{"compound": "rock-salt ClCs(001) surface", "space_group": "Fm-3m", "system": "6.9 Å film", "method": "PBE+D3", "E_vac − E_VBM [eV]": 5.4, "expt.": "ClCs (Pm-3m): ionisation energy = 7.71 eV (photoelectric threshold)"}
{"compound": "Y2CH2", "space_group": "P-3m1", "system": "(11-20) surface, 3.6 Å film", "method": "r2SCAN", "remark": "doubtful: it includes the strain energy of another functional's geometry", "surface energy γ [J/m²]": 1.3}
{"compound": "rhombohedral C2CdO6Zn", "space_group": "R-3", "method": "PET-MAD-S 1.6 (machine-learned potential)", "atomic volume [A^3/atom]": 10}
{"compound": "MgHgSeTe", "space_group": "P3m1", "system": "(11-20) surface, 8.9 Å film", "method": "PBEsol", "calculated direct gap E_g,dir [eV]": 1.274}
{"compound": "hexagonal CoCu", "space_group": "P-6m2", "method": "LDA", "total magnetic moment per atom [μ_B/atom]": 0.7}
{"compound": "monoclinic Al2Ga2Sr(010) surface", "space_group": "C2/m", "system": "8.8 Å film", "method": "PBEsol", "vacuum work function [eV]": 3.8}
{"compound": "CrPS4", "space_group": "C2/m", "method": "rev-vdW-DF2", "ΔH_f [eV/atom]": -0.5}
{"compound": "tetragonal ordered BaTe0.5S0.5", "space_group": "P4/mmm", "method": "PBEsol", "average electronic part of the relative permittivity": 5.700, "zero-frequency electronic refractive index (directional average)": 2.388}
{"compound": "trigonal Al2InN3", "space_group": "P3m1", "method": "PBE+D3", "remark": "doubtful: it includes the strain energy of another functional's geometry", "ΔH_f [eV/atom]": -1.0}
{"compound": "tetragonal Ca2O6RuTi", "space_group": "P4/mmm", "method": "PBE", "electronic density of states near the Fermi level (within about 0.4 eV) [states/eV per atom]": 0.354, "spin polarization ratio near the Fermi energy [%]": -2.33, "maximum local spin moment [μ_B]": 0.124}
{"compound": "Sb2SSeTe", "space_group": "R3m", "system": "sheet, 1 layer", "method": "HSE03", "remark": "doubtful", "E_vac − E_VBM [eV]": 5.7}
{"compound": "YSb", "system": "(001) film, about 12 Å thick", "method": "PBE", "electronic density of states near the Fermi level (within about 0.2 eV) [states/eV per atom]": 0.139}
{"compound": "hexagonal CGeSn2(10-10) surface", "space_group": "P6_3mc", "system": "6.8 Å film", "method": "PBE", "vacuum work function [eV]": 4.4}
{"compound": "trigonal AlInN3Sc", "space_group": "P3m1", "system": "neutral vacancy on the Al sublattice, 24-atom cell, from the pure elements", "method": "PBEsol", "remark": "doubtful: it includes the strain energy of another functional's geometry", "formation energy E_f [eV]": 7.4}
{"compound": "orthorhombic Co5Fe6Ni(010) surface", "space_group": "Cmmm", "system": "5.9 Å film", "method": "PBEsol", "total magnetic moment per atom [μ_B/atom]": 2.2}
{"compound": "monoclinic AlIn2N8Sc4Y", "space_group": "C2/m", "method": "PET-MAD-S 1.6 (machine-learned potential)", "ΔH_f [eV/atom]": -1.4}